DFT results

At the r2SCAN level, AgCoCaP in P4/nmm, #129 shows a volume per atom of 18.4 Å^3/atom.

According to HSE06, Tm2Ba3O5F2 in I4/mmm, #139 (remark: 4f levels left out) has a calculated minimum vertical gap between the valence and conduction bands of 5.26 eV.

According to r²SCAN+U, MnNiAg2O4 in P2/m, #10 has a largest spin magnetic moment in an atom-centered sphere of 2.69 Bohr magnetons.

According to r2SCAN, ReCe3N6 in Cmc21, #36 has a mean Bader charge on cerium atoms of 2.08 e, a mean Bader charge on rhenium atoms of 2.22 e and a mean Bader charge on nitrogen atoms of -1.41 e.

According to r²SCAN shifted to the HSE06 gap, Sr2ZnNpO6 in C2/m has a n (E ∥ b, λ = 589 nm) of 2.12, a refractive index at 589 nm in a direction 16° from the a axis of 2.13 and a refractive index at 19° from [001] at a wavelength of 589 nm of 2.15.

At the r2SCAN level, Ga3CuHf2 in R-3m, #166 shows a CIE 1976 lightness of 75, a CIELAB a* of 0.00, a colour coordinate b* of 1 and a C* (CIELAB color) of 1.

At the r2SCAN level, RuSnSbO6 in P42nm, #102 shows an electron effective mass mn* (density of states) of 0.34 m0, a CB effective density of states at room temperature of 4.9e+18 per cm³, a gap to the next-higher conduction band in the same spin channel of 0.33 eV, a hole effective mass mp* of 3.7 m0, a valence band DOS mass of 6.3 m0 and an effective density of states in the valence band at room temperature of 3.9e+20 per cm³.

According to r2SCAN, La2PdCu4Ge3 in P-4m2 (remark: metallic, and in good metals electrons carry most of the heat) has a bulk/shear modulus ratio of 2.74, a longitudinal wave velocity of 4.47 km s⁻¹, a transverse sound velocity of 2.22 km s⁻¹, a vm of 2.49 km s⁻¹, a Debye temperature θD of 282 K and a minimum phonon thermal conductivity of 0.72 W/m-K.

According to r²SCAN+rVV10, DyTb3Li4Te8 in R-3m, #166 has an electron effective mass in the ab plane of 0.36 m0 and an electron effective mass along c of 0.49 m0.

According to r²SCAN+rVV10, C8H5NO2 in P-1, #2 has an electron effective mass mn* (density of states) of 5.6 m0, a CB effective density of states at room temperature of 3.3e+20 per cm³, an E_CB2 − E_CB1 of 0.08 eV, a hole effective mass mp* of 3.0 m0, a valence band DOS mass of 8.4 m0 and an effective density of states in the valence band at room temperature of 6.1e+20 per cm³.

At the r2SCAN level, AlNbTiC in P-6m2, #187 shows an imaginary part of the interband dielectric function at 3 eV of 16 and an imaginary part of the interband dielectric function at 5 eV of 14.

At the r2SCAN level, Ga3InCa3 in C2/m, #12 shows a Ga–Ga nearest-neighbor distance of 2.56 angstrom, a nearest-neighbour bond length d(In–Ga) of 2.74 angstrom and a nearest-neighbour bond length d(Ca–Ga) of 3.15 angstrom.